Calculated properties

aminated m-HfO2(001) with 3.8 bridging NH2/nm² and 3.8 bridging OH/nm², Hf atom (in Cl3Hf; bonded to 3 Cl, and to N and 2 O of the surface) of the adsorbed product of the step N-H* + HfCl4 → N-HfCl3* + HCl, coverage 0.95 per nm²
functional: r²SCAN on r²SCAN+rVV10 geometries
remark: the surface is metastable, as it has a lower form; the product may have lower forms
ground-state q_Bader(Hf): 2.46 e
Hf Bader charge (core-hole state, incl. hole charge): 2.50 e
Bader electron gain ΔN of the adsorbate in response to core ionization (overestimates the transferred charge): 0.45